First-principles data

The band of the Hf-O stretch of OH bonded to three Hf (mixed with the symmetric Hf-O stretch of OH bonded to two Hf; the higher in wavenumber of 2 such; one mode per cell) at the reacting site before the step O-H* + O-HfCl3* → (O)2HfCl2* + HCl (earlier: HfCl4 binds at O-H and loses Cl as HCl; one surface proton had also moved) on hydroxylated monoclinic HfO2(001), with 7.6 bridging OH per nm² (1.1 nm² cell) was studied in GGA-PBEsol (remark: not checked against measurements; less sure, as it couples to atoms that were held), where its surface-normal component of the infrared intensity per cell equals 0.0 km/mol.
Within HSE, a Mg–K defect pair (Mg$_\text{Si}$–K$_\text{i}$) in quartz (silicon dioxide) (No. 154) (charge 0, spin 1/2, about C1 symmetry, nucleus: O with 1 Si at 1.63 Å and 1 Mg at 1.88 Å, with the most spin) (remark: HSE06, which gave the structure, may spread the hole too far) is found to have an oxygen-17 hyperfine interaction tensor eigenvalue closest to zero of 43.8 MHz, a ¹⁷O A-tensor eigenvalue of intermediate magnitude of 45.0 MHz, a principal component of A(¹⁷O) with the largest absolute value of -238 MHz and a core-polarisation term of the isotropic ¹⁷O HFCC of 78.9 MHz.
Within RPBE//r2SCAN+rVV10, the etch step (*N)3Si(NH2) + HF(g) → (*N)2SiF(NH2) + *NH (HF breaking the Si-N back bond, with a neighbouring group of the surface as the proton's relay) on a-Si$_{3}$N$_{4}$ (NH$_{2}$ areal density = 4.3 nm⁻², NH areal density = 4.3 nm⁻²) (Si site with initial Si-N bond lengths of 1.72, 1.75, 1.77 and 1.77 Å, cleavage of the 1.77 Å bond, 1.16 nm² surface cell) (remark: r2SCAN+rVV10 missed its lab check on barriers; a barrierless path may exist; a higher saddle may lie on the way; its edge-sharing tetrahedra may be unusually reactive; one patch of a glass that a learned potential made; one site of one small amorphous model; the saddle covers only a later part of the step; the surface is metastable, as it has a lower form) is found to have an activation energy from the adsorbed state of 2.26 eV and a transition-state energy minus the sum of the isolated reactant energies of 1.62 eV.
the reaction (CH3)3CNH2* → (CH3)3CNH* + H* on Mo(110) precovered with 10.7 NH per nm² (1.12 nm² cell) was studied in harmonic transition-state theory on RPBE//rev-vdW-DF2 (remark: may be too fast, as any rise to the separated fragments isn't counted; the reactant is unbound in this method, so this means little), where its base-10 logarithm of the forward reaction rate constant in s⁻¹ at 200 °C equals 0.6, its base-10 logarithm of the forward reaction rate constant in s⁻¹ at 300 °C equals 2.8 and its base-10 logarithm of the forward reaction rate constant in s⁻¹ at 400 °C equals 4.4.
Within PBEsol on r2SCAN+rVV10 geometries, a free-standing (100) film of 6 cation layers cut from rutile (P42/mnm) SnO2 (2×1 cell, with 1 × (O added as a peroxide) on each face per 30 Å² cell) (remark: not checked against measurements) is found to have a surface energy (mean of both faces, relative to the crystal and free O2 at 0 K) of 1.8 J m⁻², a total energy minus the energies of bulk rutile (P42/mnm) and isolated O$_{2}$ at 0 K of 582.6 meV per cation, a peroxide formation energy per added O, referenced to the clean slab and O$_{2}$ (negative = exothermic) of 1.092 eV and a magnitude of the vacuum potential step across the slab of 0.02 eV.
Within HSE, a C–Zr defect pair (CN–ZrAl) in 2H-aluminium nitride (charge +1, spin 1/2, about C3v symmetry, nucleus: Al with 4 N at 1.89 to 1.90 Å, 2.87 Å from the atom with the most spin) is found to have a ²⁷Al quadrupolar coupling constant of 1.75 MHz, a η$_{EFG}$ of 0.00, a Voronoi atomic spin population ρ of -0.001 electrons, a s contribution to the site's PAW-sphere spin magnetisation of 0.001 electrons and a N$_{p}$↑ − N$_{p}$↓ in the atom's PAW sphere of -0.002 electrons.
the reaction H2* → 2 H* on Al-terminated γ-TiAl(110) precovered with 7.3 I per nm² (lateral cell area: 1.37 nm²) was studied in harmonic transition-state theory on optB88-vdW//rev-vdW-DF2 (remark: the same calculation in rev-vdW-DF2 missed its lab check on clean surfaces' barriers; the surface itself rearranges; counts from the reactant's rearranged layer; the search may have missed a lower arrangement of the layer; may include a further rebuilding of the surface; the saddle is mainly another motion than the bond's breaking), where its log10 of the reactive sticking coefficient at 300 °C, neglecting site blocking by the layer equals -9.0.
Within r2SCAN+rVV10, the band of the bend of OH bonded to two Zn (mixed with the bend of OH bonded to Ga; the higher in wavenumber of 2 such; one mode per cell) at the reacting site before the step O-SiH3* + H2O → O-SiH2(OH)* + H2 (earlier: SiH3(NiPr2) binds at O-H and loses NiPr2 as HNiPr2) on amorphous InGaZnO$_{4}$ with 6.9 OH/nm² (A$_{cell}$ = 1.2 nm²) (remark: one small patch, and a learned potential made the glass) is found to have a fraction of the band's vibrational character from the assigned motion of 59 %.
aniline adsorbed on fluorinated α-Al2O3(1-102), with 8.2 terminal F and 8.2 bridging F per nm² (not dissociated, surface concentration 0.82E14 cm-2) was studied in r2SCAN+rVV10 (remark: the surface is metastable, as it has a lower form; a bond of the surface opens), where its d$_{min}$(N_ads-Al_surf) equals 1.93 Å, its shortest hydrogen bond donated by the adsorbate's N-H group, H···F distance equals 1.74 Å, its largest change in d(C–N) from the free to the adsorbed molecule equals 0.080 Å, its largest change in d(N–H) from the free to the adsorbed molecule equals 0.020 Å and its largest-magnitude change in C-C bond length on adsorption (signed) equals -0.014 Å.
α-Ga$_{2}$O$_{3}$ in space group R-3c with Ce on 1.56% of its Ga sites, N(Ce) = 6.5×10²⁰ cm⁻³ (periodic charge-neutral doping, pristine r2SCAN lattice constants, SOC not included) was studied in LAK on r2SCAN geometries (remark: not checked against measurements; dopant states pin the Fermi level, so the carrier count is an estimate), where its mean energy of the second-lowest minority-spin Ce f level in the conduction band (above the valence band edge) equals 7.05 eV, its bottom of the second-lowest minority-spin Ce f level in the conduction band (above the valence band edge) equals 7 eV, its top of the second-lowest minority-spin Ce f level in the conduction band (above the valence band edge) equals 7.09 eV, its filling of the second-lowest minority-spin Ce f level in the conduction band equals 0.0 % and its share on Ce of the second-lowest minority-spin Ce f level in the conduction band equals 74 %.
The etch step (*Si)2(*SiCl)SiCl + H2O(g) → (*Si)2SiCl(OH) + *SiHCl (H2O breaking the Si-Si dimer bond) on Cl/Si(100)-(2×1) with Cl-Si-Si-Cl dimers (1.18 nm² slab model) was studied in r2SCAN+rVV10 (remark: this method missed its lab check on barriers), where its activation energy from the adsorbed state equals 1.56 eV and its ΔE‡_overall (maximum of E$_{j}$ − E$_{i}$ with state j after state i) equals 1.56 eV.
An O atom (bonded to 2 In and 2 Zn; 2.94 Å from the defect) at an O vacancy with one H 4.1 Å away (charge -1; as H on metal; the missing O was bonded to 3 In and 1 Ga; the metals nearest to the vacant site are In at 1.6 Å, In at 1.7 Å, In at 2.5 Å, In at 3.3 Å and In at 3.4 Å) in non-crystalline In–Ga–Zn oxide with [In]:[Ga]:[Zn] = 4:1:1 was studied in LAK on r2SCAN geometries (remark: such values missed their lab check; a learned potential made the glass; it may ionize in a larger cell; metals trap two of the electrons, and in HSE06 such forms are almost never as stable as charge +1), where its C_Q(¹⁷O) equals -1.86 MHz.
a shorted capacitor of wurtzite GaN (0001) between NbO2-ended SrNbO3(001) electrodes (8 cation planes thick, cubic perovskite SrNbO3 strained to fit the film, single domain) was studied in r2SCAN+rVV10 (remark: not checked against measurements; an interface reacted), where its P$_{⊥}$ (E = 0, mid-film structure, vs. layered hexagonal) equals 134.2 μC cm⁻² and its mid-film strain along the film normal, referenced to bulk with identical in-plane lattice constants equals -0.1 %.
the first saddle point for aqueous HF etching of the Si-C bond of Si(OH)$_{3}$-CH$_{3}$, modelling a low-k organosilicate (6 further explicit waters, etchant at 1 mol/L, associative path; at this point: Si-F forms and H transfer) was studied in B3LYP-D4/C-PCM, where its Si–C distance to the leaving group equals 1.857 Å, its unsigned wavenumber of the imaginary mode equals 136 cm-1, its bond-forming Si–F distance equals 2.152 Å and its angle between the forming bond and the leaving-group bond equals 84 degrees.
the reaction Ru(CO)$_{5}$* + O* → Ru(CO)$_{4}$* + CO$_{2}$* on Ru(0001) precovered with 5.0 O per nm² (lateral cell area: 1.59 nm²) was studied in r2SCAN+rVV10//rev-vdW-DF2 (remark: the same calculation in rev-vdW-DF2 missed its lab check on clean surfaces' barriers; the barrier may be far too high, as the path may not begin at the reactant's lowest pose; the clean surface was searched harder than the layer; the clean surface's cell may differ in width; the clean surface's value is doubtful), where its E$_{TS}$(covered) − E$_{TS}$(clean), both relative to the gas phase equals 2.51 eV.